First-principles data

With WC, we obtain for germanium replacing boron (site 2 of 2) in strontium tetraborate (SrB4O7) (Pmn21) (1 out of 16) (remark: doubtful: it includes the strain energy of another functional's geometry) a substitution energy of 6.24 eV. Calculations on PdPtF8 (Imm2) with SCAN+rVV10 yield a mean electron effective mass of 2.64 m_e. Calculations on Zr3TaSi2 (Fmm2) with rMS-RPBEl (remark: doubtful: it includes the strain energy of another functional's geometry) yield a formation energy of -0.72 eV/atom. With DFT (PBEsol), we obtain for the (100) surface of SrCuSF (P4/nmm) (5.8 Å film) an electron affinity of 2.66 eV. With DFT (PBEsol), we obtain for platinum replacing copper in TiCo4Cu (F-43m) (1 out of 4) a density of states within about 0.4 eV of the Fermi level of 1.240 states/eV per atom, a spin polarisation near the Fermi level of -54.93 % and a largest spin moment on one atom of 1.257 μB. With DFT (PBEsol), we obtain for N substituting for O in La4O (R-3m) (1 in 7) a density of states within about 0.4 eV of the Fermi level of 1.079 states/eV per atom. Calculations on niobium replacing germanium in Fr2GeP2 (Ibam) (10% Nb-doped) with HSE06 hybrid DFT yield a computed widest gap near the Fermi level of 1.003 eV, a computed gap between filled and empty levels of 1.003 eV, a net spin moment of the cell of 1 μB and a largest spin moment on one atom of 0.583 μB. With DFT (PBEsol), we obtain for the (100) Rb2NbO3F surface (I4mm) (10.0 Å thick layer) a computed smallest direct gap of 1.223 eV. With AM05, we obtain for hafnium replacing titanium in MgTiCu4 (F-43m) (1 out of 4) (remark: doubtful: it includes the strain energy of another functional's geometry) a substitution energy of -0.50 eV. With rev-vdW-DF2, we obtain for a neutral vacancy on the barium sublattice (4-fold site) in Ba8Pt5 (Amm2) (26-atom supercell, Pt-rich conditions) (remark: doubtful: it includes the strain energy of another functional's geometry) a formation energy of 0.63 eV. Calculations on a neutral nitrogen interstitial defect in Ag2Cu7 (C2/m) (27 atoms per supercell) with DFT (PBEsol) yield a density of states within about 0.4 eV of the Fermi level of 0.290 states/eV per atom. With SevenNet-l3i5 (machine-learned potential), we obtain for Pt2Te (P63/mmc) a volume of 20.2 Å³/atom.